Simulation summary

When a surface Rh atom (bonded to 9 Rh, and to C of the adsorbate; level with the adsorbate-free surface's top heavy atom; one of 3 alike) beside reacted ZnMe2 (split into CH3Zn (on Rh) and CH3 (on Rh)) on clean Rh(111) surface (coverage 1.01 per nm²) is calculated with RPBE ΔSCF on r²SCAN+rVV10 geometries (remark: its lab check passed, but had no case like this; other products may be lower), the binding energy Eb of the rhodium 3d5/2 level with respect to the Fermi energy after calibration to one experimental line is 306.94 eV and the Rh 3d5/2 relative binding energy (substrate line set to zero) is -0.28 eV.